Calculated properties

rhombohedral Li₂TaPO₆ (space group R3) | MACE-MPA-0 (machine-learned potential) | shear modulus (VRH average) 120.7 GPa | aggregate Young's modulus Y (VRH) 288.3 GPa | elastic stiffness coefficient c11 299.8 GPa | elastic stiffness coefficient c12 50.71 GPa | elastic stiffness coefficient c13 98.50 GPa | elastic stiffness coefficient c33 330.4 GPa